Calculations on Ta on Zr's site in monoclinic ZrO2 (space group P21/c) (net spin 0 μB at charge +1 and 1 μB at charge 0) with DD-r2SCAN (remark: such barriers missed their lab check, and real ones can be far lower) yield a Marcus capture barrier (electron capture at charge +1) of 0.01 eV.
With r2SCAN, we obtain for La on Hf's site next to Zr on Hf's site in monoclinic HfO2 (space group P21/c) (net spin 1 μB at charge 0 and 0 μB at charge -1) (remark: the host also self-traps holes; such energies were too low in their lab check) a vertical photoionization energy (hole release from charge 0) of 1.35 eV.
With ωB97M-V//ωB97X-D3(BJ), we obtain for the gas-phase dissociation NbF4(OtBu)⁺ (in loosely held pieces) → NbF3(OtBu) + F⁺ (remark: not checked against measurements) a dissociation energy at 0 K of 13.24 eV.
With HISS, we obtain for an O vacancy close to the o-Hf₀.₅Zr₀.₅O₂(100)/a-Al₂O₃ heterointerface (2.1 Å into the orthorhombic Hf0.5Zr0.5O2 from interface 1, total charge 0, reaction: among the atoms of the O vacancy + H2, a step that breaks Zr-H, Hf-H and Al-O and forms Zr-H, Hf-O and O-H) (remark: one path at one site in one model; not checked against measurements) an energy of the initial state relative to the neutral site alone and H2 in the gas of -0.96 eV.
With RPBE on rescaled PBEsol geometries, we obtain for the step along [1-12] on the (110) surface of Ir (space group No. 225) (obtained from the unreconstructed stepped (11 9 1̄) surface with single-layer steps and 11.1 Å terraces) (remark: the same calculation in r2SCAN+rVV10 missed its lab check; not converged with the slab's thickness or the k-mesh) a step formation energy per period of 186 meV and a step formation energy per length of 39.1 meV/Å.
With r2SCAN, we obtain for an As–H defect pair (As_Si–Hᵢ) in 4H-SiC (cubic-like Si lattice site (k), N↑ − N↓ = 1 at charge +1 and 0 at charge 0 (moments in μB), local-minimum but not lowest-energy structure at charge +1) (remark: one charge is never the lowest (negative U); such barriers missed their lab check, and real ones can be far lower) a classical capture barrier from the configuration-coordinate curves (electron capture at charge +1) of 1.34 eV, a Marcus capture barrier (electron capture at charge +1) of 1.49 eV, a classical capture barrier from the configuration-coordinate curves (hole capture at charge 0) of 0.02 eV and a Marcus capture barrier (hole capture at charge 0) of 0.02 eV.
Calculations on Cd in an interstitial position in WN (space group No. 221) with RPBE on r2SCAN geometries (remark: not checked against measurements; it pushes an atom of W off its site) yield a solution energy (against bulk Cd) of 4.82 eV.
With B2GP-PLYP-D3(BJ)//ωB97X-D3(BJ), we obtain for the gas-phase ion-pair formation e⁻ + SiI(NMe2) → SiI⁻ + NMe2⁺ (rearranged) + e⁻ (remark: not checked against measurements) a thermochemical threshold energy at 0 K of 8.22 eV.
With DD-PBE0 on HSE06 geometries, we obtain for Ge on Si's site next to interstitial Cu in diamond cubic Si (space group Fd-3m) (charge 0, spin 1/2, about C2v symmetry, nucleus: Si with 4 Si at 2.35 Å, 4.77 Å from the atom with the most spin, mean of 2 alike) (remark: probably depends on the cell's size) a net spin on the atom (in its Voronoi cell) of 0.028 electrons.
Calculations on vacancy-mediated Sc diffusion in Ru (space group No. 194) (on the Ru sublattice, in a pair with one Ru vacancy) with r2SCAN (remark: not checked against measurements) yield a migration barrier (in all three dimensions) of 2.25 eV, a top of the highest hop in which the guest moves (above the lowest guest-vacancy pair) of 0.37 eV and a solute-vacancy binding energy (positive if they attract) of 0.37 eV.
With HSE06, we obtain for Ag on the Al site in rhombohedral perovskite LaAlO₃ (Δμi = 0 for all elements, relative to the elemental phases) (remark: not checked against measurements) a formation energy with Fermi level at valence band top (charge -2) of 16.10 eV.
Calculations on the reaction N-H* + Ti(OiPr)4 → N-Ti(OiPr)3* + iPrOH (first ligand exchange) on AlN(101̄0) passivated with one NH₂ group per top-layer Al and one H atom per top-layer N (0.93 nm² surface cell) with r2SCAN+rVV10 (remark: crowded by its periodic images) yield a change in the cell's outward dipole (at the transition state, from the surface before the step) of -0.25 e Å.
Calculations on a C atom (bonded to 3 H and C; C-C 1.52 Å) of intact adsorbed Hf(NEtMe)4 on α-cristobalite SiO2(101) with 4.9 F per nm² (coverage 0.61 per nm²) with PBEsol ΔSCF on r2SCAN+rVV10 geometries (remark: its lab check passed, but had no case like this) yield a core-level C 1s binding energy (from the vacuum level of the adsorbate-free surface, calibrated to one measured line) of 290.96 eV.
Calculations on the gas-phase proton-transfer reaction Ti(NH₂)₂I₂ + NH₃ → Ti(NH₂)₃I + HI with ωB97X-D3(BJ) yield an activation entropy at 298 K and 1 bar (from separated reactants, singlet path) of -151.8 J/(mol K) and a zero-point contribution to the activation enthalpy (from separated reactants, singlet path) of -7.7 kJ/mol.
With HSE06, we obtain for a C–W defect pair (C_O–W_Hf) in ordered Hf₀.₅Zr₀.₅O₂ (space group No. 7) (polar orthorhombic phase, Hf and Zr in alternate (001) planes, charge +1, spin 1/2, on the O site with 2 Hf and 1 Zr at a mean 2.11 Å, about C1 symmetry, nucleus: Zr with 6 O at 2.03 to 2.26 Å and 1 C at 2.36 Å, 2.36 Å from the atom with the most spin) (remark: hardly checked against measurements for such a metal; this charge is never the stable one; the isotropic part is numerically unsure by about 3 MHz; the isotropic part lacks core polarization) an isotropic ⁹¹Zr hyperfine coupling a of 3.45 MHz.
Calculations on a N–Zn defect pair (N_O–Zn_In) in bixbyite In₂O₃ (charge +1, spin 1/2, on the In site with 6 O at a mean 2.19 Å, about C1 symmetry, nucleus: Zn with 5 O at 2.02 to 2.15 Å, part of the defect, 2.34 Å from the atom with the most spin) with PBEsol on HSE06 geometries yield a quadrupole coupling eQVzz/h of ⁶⁷Zn of 25.8 MHz and a net spin on the atom (in its Voronoi cell) of 0.025 electrons.
Calculations on gaseous MoCpH2 (name: (cyclopentadienyl)dihydridomolybdenum) with binary-encounter-Bethe (BEB) theory on G0W0 levels//ωB97X-D3(BJ) (remark: not checked against measurements) yield a total electron-impact ionization cross section at 8 eV of 0.0148 Å², a total electron-impact ionization cross section at 10 eV of 0.615 Å², a total electron-impact ionization cross section at 12 eV of 2.11 Å², a total electron-impact ionization cross section at 15 eV of 4.51 Å², a total electron-impact ionization cross section at 20 eV of 8.59 Å² and a total electron-impact ionization cross section at 30 eV of 14.1 Å².
With r2SCAN with a full core hole, we obtain for an O atom (neighbours Ga at 1.85 Å (which has 4 O), Ga at 1.92 Å (5 O), Ga at 1.95 Å (5 O)) in a-Ga₂O₃ (quenched sample no. 8, free of defects, convolved with a 1 eV broadening function, energies calibrated on the observed peak of ZnO) (remark: such values missed their lab check; a learned potential made the glass) an onset of the O K-edge absorption (where the cross-section reaches 0.25 Mb) of 532.71 eV, a centroid of the O K-edge absorption (over 528 to 548 eV) of 538.91 eV, a peak energy of the O K-edge absorption (1st of 3 peaks) of 535.5 eV, a peak energy of the O K-edge absorption (2nd of 3 peaks) of 540.1 eV and a peak energy of the O K-edge absorption (3rd of 3 peaks) of 542.3 eV.
With HSE06 ΔSCF, we obtain for an O atom (bonded to 1 H at 0.98 Å and 2 Hf at 2.04 to 2.17 Å; bonded to the added H; 0.7 Å into the monoclinic HfO2 from the interface) at interstitial H (charge +1; 0.2 Å into the monoclinic HfO2 from the interface) in a stack of (001)-oriented monoclinic HfO₂ on amorphous SiO₂ (remark: atoms' shifts narrowly missed their lab check; one small model of the interface) a core-level O 1s binding-energy shift (relative to the mean line inside the monoclinic HfO2 without the defect) of 1.85 eV.
With RPBE on rescaled r2SCAN geometries, we obtain for a free-standing 0.79 nm diameter [110] nanowire of OsSi (space group Pm-3m) (16 atoms per repeat, as Os8Si8) (remark: not checked against measurements) an excess energy over the bulk crystal (0 K) of 0.952 eV/atom and an excess energy per nominal surface area (0 K) of 2.32 J/m².
Calculations on W occupying Ni sites at a symmetric tilt boundary in CsCl-type NiAl (Σ = 5, boundary plane (210), tilt axis [001]) (with 5.45 solute atoms per square nanometre) with r2SCAN (remark: the solute changed the boundary's structure) yield a shortest W-Al distance of 2.63 Å, a shortest W-Ni distance of 2.67 Å, a shortest W-W distance of 2.86 Å and an expansion normal to the boundary, relative to the clean one of 0.17 Å.
Calculations on the reaction MnI* + Cl* + HI(g) → MnI2* + HCl(g) at a top Mn atom (originally bonded to 5 Cl) on (101̄4) MnCl₂ (surface unit cell of 1.58 nm²) with RPBE//r2SCAN+rVV10 (remark: not checked against measurements) yield a reaction energy of the ligand's uptake of 0.03 eV.
Calculations on Rh (space group No. 225) (under uniaxial compression along [110], all other stress components relaxed) with PBEsol (remark: past the first instability in r2SCAN) yield a true compressive stress (at 12% compressive strain) of 92.1 GPa, a true compressive stress (at 14% compressive strain) of 109.8 GPa, a true compressive stress (at 16% compressive strain) of 124.8 GPa, a true compressive stress (at 18% compressive strain) of 138.9 GPa, a true compressive stress (at 19% compressive strain) of 134.8 GPa and a true compressive stress (at 20% compressive strain) of 142.8 GPa.
With harmonic transition-state theory on optB88-vdW//rev-vdW-DF2, we obtain for SiH₃Cl* → SiH₃* + Cl* on Si-terminated NiSi₂(111) with 9.5 Cl nm⁻² preadsorbed (1.15 nm² surface supercell) (remark: the same calculation in rev-vdW-DF2 missed its lab check on clean surfaces' barriers; the surface itself rearranges; the layer rearranges into a higher form than its reference, and a lower one may exist) a log10 of the forward rate constant in s⁻¹ (200 °C) of -21.2, a log10 of the forward rate constant in s⁻¹ (300 °C) of -15.6, a log10 of the forward rate constant in s⁻¹ (400 °C) of -11.7, a log10 of the backward rate constant in s⁻¹ (300 °C, per site at unit coverages) of -2.5 and a log10 of the reaction probability per collision from the gas (300 °C, if the layer doesn't block it) of -27.6.
Calculations on Ag hopping between interstitial positions in TiSi₂ (space group No. 63) (lattice constants a < c < b) with r2SCAN (remark: not checked against measurements) yield a migration barrier (within the (010) plane) of 1.59 eV, a upper bound on the migration barrier (in all three dimensions) of 2.50 eV and a solution energy at the highest saddle (against bulk Ag) of 6.32 eV.
With ωB97M-V/SMD//B3LYP-D4, we obtain for H₃PO₄-mediated Si–O bond scission in aqueous SiF₃-OZr(OH)₃ (a molecular model of zirconium silicate) (3 additional explicit H₂O, etchant at 1 mol L⁻¹, associative reaction path) (remark: this method missed its lab check; no saddle was found, so a constrained structure stands in for it; includes the metal's uptake of water; the metal may hold too few waters; forms with a further bridge, which can be much lower, were left out) an electronic energy of the third transition state relative to the separated reactants (Si-O breaks) of -77.2 kJ/mol.
Calculations on the Ca₅Sn₄O₁₃ member of the Ruddlesden-Popper homologous series (stress-free, space group Cmc21) with r2SCAN+rVV10 (remark: not checked against measurements) yield a mean bond length of Ca of 2.402 Å, a shortest bond of Ca of 2.249 Å, an effective coordination number of Ca of 6.1, a largest displacement of Ca from its ideal site of 0.40 Å, a mean bond length of Sn of 2.064 Å and a shortest bond of Sn of 2.043 Å.
With r2SCAN+rVV10//rev-vdW-DF2, we obtain for the bond-breaking step that turns adsorbed SiCl₂F into adsorbed SiClF plus chlorine adatom on Si/Ti-terminated Ti₅Si₃(0001) (remark: not checked against measurements; run without spin, with rev-vdW-DF2's change with spin added; the program warned about an electronic state) a reaction energy (each species adsorbed separately) of -1.38 eV.
With LAK on r2SCAN geometries, we obtain for an O atom (bonded to 1 In and 2 Ga; 2.75 Å from the defect) at interstitial H (charge -1; as H on metal; nearest metals Ga at 1.5 Å, Ga at 2.6 Å, Ga at 2.9 Å, In at 2.9 Å and Ga at 3.0 Å) in amorphous indium-gallium oxide (1:1 In:Ga) (remark: such values missed their lab check; a learned potential made the glass; usually not the lowest form at this charge; includes a lasting rearrangement of the glass) a quadrupole coupling C_Q of ¹⁷O of 5.75 MHz.
Calculations on a hydroxyl's O at interstitial H (charge -1; with two electrons trapped on metals) in amorphous phase of In-Ga-Zn-O with 1:1:4 cation stoichiometry with LAK ΔSCF on r2SCAN geometries (remark: a learned potential made the glass; most sites may ionize in a larger cell; some sites aren't minima in HSE06; some sites include a lasting rearrangement of the glass; most sites are probably less stable than at charge +1) yield a scatter (1σ) of the core-level O 1s binding-energy shift (over 26 sites) of 0.55 eV.
Calculations on the TS of water-induced Ta–O bond cleavage in TaO(OH)₂–OTaO(OH)₂, a Ta₂O₅ cluster model, in aqueous solution (no further explicit waters, etchant at 1 mol/L, hydrolysis; at this point: Ta-O breaks) with ωB97M-V/SMD//B3LYP-D4 yield a Ta-O Wiberg bond order (bond to the leaving group) of 0.05, an intrinsic atomic orbital charge on the central Ta of 1.99 e and an intrinsic atomic orbital charge on the leaving O of -0.79 e.
Calculations on Bi on Ge's site next to C on Ge's site in diamond-cubic Ge (space group Fd-3m) (at the measured lattice, charge 0, C3v symmetry, local vibrational mode: the highest of 2, 2-fold degenerate) with r2SCAN (remark: the cell may be too small) yield a share of the mode's kinetic energy (on the defect's C) of 0.93, a share of the mode's kinetic energy (on a Ge 2.05 Å from the defect's C, the highest in share of 3 such) of 0.02, a share of the mode's kinetic energy (on a Ge 2.05 Å from the defect's C, the 2nd highest in share of 3 such) of 0.02 and a share of the mode's kinetic energy (on a Ge 2.05 Å from the defect's C, the 3rd highest in share of 3 such) of 0.02.